Calculated properties

HSE06@PBE gives an ultrathin sheet of CdZnCl4 (biaxially strained in plane by +2%) an electron affinity of 3.7 eV.
GGA-PBE predicts that an ultrathin sheet of GeBiSbTe4 (+3% uniaxial strain along the shortest lattice vector) has an electron affinity of 4.4 eV.
TPSS gives an ultrathin sheet of YNbN2Br2 (remark: doubtful) an electron affinity of 5.8 eV.
r²SCAN predicts that an ultrathin sheet of ZrSnS4 (+2.4% in-plane uniaxial strain perpendicular to the shortest lattice vector, other dimensions fixed) has an electron affinity of 6.3 eV.
GGA-PBE predicts that a sheet of W2S3Se (remark: doubtful) has an electron affinity of 3.6 eV.
LDA predicts that an ultrathin sheet of Ga3Te2Se (biaxially strained in plane by +3%) (remark: doubtful) has an electron affinity of 4.1 eV.
PBE+D3 predicts that an ultrathin sheet of GeC (+1.6% uniaxial strain along the shortest lattice vector, other dimensions fixed) has an electron affinity of 2.5 eV.
LDA predicts that a sheet of MoO3 (+1% biaxial strain in its plane) has an electron affinity of 6.9 eV.
GGA-PBEsol gives an ultrathin sheet of InSb3Te6 (remark: doubtful) an electron affinity of 4.7 eV.
WC predicts that an ultrathin sheet of HfSnS4 has an electron affinity of 6.3 eV.
GGA-PBEsol predicts that an ultrathin sheet of BiSb3Se4Te2 (biaxially strained in plane by +0.8%) has an electron affinity of 5.0 eV.
GGA-PBE gives an ultrathin sheet of WSeS (+0.75% uniaxial strain along the shortest lattice vector) (remark: doubtful) an electron affinity of 3.6 eV.
HSE06 predicts that an ultrathin sheet of Ge4P2BrCl (remark: doubtful) has an electron affinity of 4.0 eV.
GGA-PBEsol gives an ultrathin sheet of W2MoS6 (+4.8% uniaxial strain along the shortest lattice vector, other dimensions fixed) an electron affinity of 4.4 eV.
GGA-PBEsol predicts that a sheet of HfZrP2F2 (remark: doubtful) has an electron affinity of 5.0 eV.
GGA-PBEsol gives an ultrathin sheet of LiBr (biaxially strained in plane by +1.6%) an electron affinity of 2.0 eV.
LDA predicts that a sheet of TiSn2S6 (-0.75% biaxial strain in its plane) has an electron affinity of 6.0 eV.
vdW-DF2 predicts that an ultrathin sheet of SnSSe (uniaxial ΔL/L_0 = +1.5% along the in-plane direction orthogonal to a shortest lattice vector) (remark: doubtful) has an electron affinity of 6.2 eV.
HSE06@PBE gives an ultrathin sheet of AsSbSTe2 (biaxially strained in plane by +1.5%) (remark: doubtful: the k-points may have missed a band edge, or a crossing of bands) an electron affinity of 4.7 eV.
GGA-PBE predicts that an ultrathin sheet of SnS2 has an electron affinity of 5.2 eV.
HSE06@PBE gives an ultrathin sheet of BiSbTe3 (biaxially strained in plane by +0.75%) an electron affinity of 4.2 eV.
HSE06@PBE gives an ultrathin sheet of MoSSe (remark: doubtful) an electron affinity of 3.4 eV.
PBE+D3 gives an ultrathin sheet of GeSe (biaxially strained in plane by +1%) (remark: doubtful) an electron affinity of 2.9 eV.
PW91 predicts that an ultrathin sheet of CaMg2Cl6 has an electron affinity of 2.7 eV.
GGA-PBEsol gives an ultrathin sheet of Ga4Se3S (remark: doubtful) an electron affinity of 4.0 eV.
HSE06@PBE predicts that an ultrathin sheet of SnSb2Te4 (biaxially strained in plane by -1.5%) has an electron affinity of 3.8 eV.
r²SCAN gives an ultrathin sheet of Sb2S3 (uniaxial ΔL/L_0 = -2% along the in-plane direction orthogonal to a shortest lattice vector) an electron affinity of 4.1 eV.
GGA-PBE gives an ultrathin sheet of SnBiInTe4 (remark: doubtful) an electron affinity of 4.5 eV.
HSE03 gives an ultrathin sheet of Ga2Te2ClI (biaxially strained in plane by +0.75%) (remark: doubtful) an electron affinity of 4.2 eV.
GGA-PBEsol gives a sheet of BAs an electron affinity of 4.2 eV.
GGA-PBE predicts that a sheet of Ge2PtS3Se3 (remark: doubtful) has an electron affinity of 4.9 eV.
r2SCAN+D3(BJ) predicts that a sheet of Bi2Te2Se (+1.6% biaxial strain in its plane) has an electron affinity of 4.7 eV.